PBEsol run on TiN metal gate on 1.8 nm of HfO2 over 0.7 nm of SiO2 with 1 aluminum atom(s) in the capping plane and with 3 oxygen-plane and 4 contact-plane sites vacant finished: separation work = 9.92 J/m^2
PBEsol rigid separation run on 2.3 nm HfO2 film on 0.5 nm SiO2 with a top electrode of TaC, 3 N in the oxygen atomic layer and 3 Ru in the contact layer finished: separation work = 6.08 J/m^2
PBEsol run on Zr3Si5/Si (1/3 B in plane 2, doping 3 × 10²⁰ cm⁻³) finished: separation work = 2.99 J/m^2
PBE run on TiC on 1.8 nm HfO2 and 0.4 nm SiO2, cap plane with 1 Al, oxygen plane with 2 N, contact plane with 2 Hf and 2 Sc finished: separation work = 8.09 J/m^2
PBEsol run on B-type CoSi2 contact to 3 × 10²⁰ cm⁻³ doped Si with 1/3 monolayer of P in atomic plane 1 finished: separation work = 2.63 J/m^2, energy depth of E_F within the slab's own electronic bands = 0.00 eV
PBEsol run on Y3Si5/Si junction with Sc-first stacking and 1/3 of plane 1 occupied by Ga at a doping level of 2.5 × 10²⁰/cm³ finished: separation work = 2.84 J/m^2
PBEsol run on (110)-oriented GaP with an overlayer of platinum and interfacial hydrogen finished: separation work = 2.61 J/m^2
PBEsol run on La/3-layer MgS/Ge(110) heterostructure finished: separation work = 1.29 J/m^2